amorphous SiO2 surface with an OH density of 4.1 nm⁻², reaction O-H* + Hf(NO3)4 → O-Hf(NO3)3* + HNO3, A = 1.45 nm², P = 10 Pa by transition-state theory on r²SCAN+rVV10 (remark: this method missed its lab check on sticking probabilities; one patch of a glass that a learned potential made; the slab has a lower form) => log10 of the net rate per site in s⁻¹, ignoring competing reactions (150 °C) 1.3, log10 of the net rate per site in s⁻¹, ignoring competing reactions (250 °C) 1.4, log10 of the net rate per site in s⁻¹, ignoring competing reactions (350 °C) 0.9, log10 of the net rate per site in s⁻¹, ignoring competing reactions (450 °C) 0.4